Simulation summary

[r²SCAN] monoclinic Ga1 O12 P2 S1 Ta1 (No. 9): energy spacing of the two uppermost valence bands = 0.07 eV
[r²SCAN+rVV10] monoclinic C14H16O8S (No. 4): energy spacing of the two uppermost valence bands = 0.02 eV
[r²SCAN] orthorhombic Ba2 Ge1 (No. 62): energy spacing of the two uppermost valence bands = 0.19 eV
[r²SCAN] orthorhombic B1 Ba3 O12 P3 (No. 73): energy spacing of the two uppermost valence bands = 0.00 eV
[r²SCAN] Ba7In2Se6F8 (C2/m): energy spacing of the two uppermost valence bands = 0.07 eV
[r²SCAN] monoclinic As3 P1 Si2 Zn2 (No. 5): energy spacing of the two uppermost valence bands = 0.07 eV
[r²SCAN] orthorhombic B1 O4 Sc1 Sr1 (No. 62): energy spacing of the two uppermost valence bands = 0.11 eV
[r²SCAN] PMCA copper zinc tin sulphide: energy spacing of the two uppermost valence bands = 0.00 eV